First-principles data

Al substituting for Ni at the asymmetric 52.2° grain boundary (3 -4 0)/(2 -11 10) (Σ75) in CsCl-type NiAl (lowest arrangement found, 3.25 antisite atoms per nm²) was studied in RPBE (remark: not checked against measurements), where its avg. segregation energy per anti-site atom (ref. substitutional site in bulk NiAl, negative = attractive) equals -1.27 eV.